r2SCAN+rVV10 with HSE06 band edges gives TiN(001) on Si3N4(10−10) (β-silicon nitride structure) an electron barrier of 3.33 eV.